Simulation summary

Al2InGaSb4 (No. 111) by r2SCAN → hole effective mass (harmonic mean over directions) 0.134 m₀, E_mix (ref. Al3InSb4 and InGa3Sb4, both P-43m) 1.954 meV/atom